Calculated properties

1. Y$_3$O$_3$TeCl in R3m, no. 160: r2SCAN+rVV10 interlayer slip barrier per unit area 1.09 meV/Å², energy barrier for interlayer sliding at the more resistant gap if two exist 1.09 meV/Å²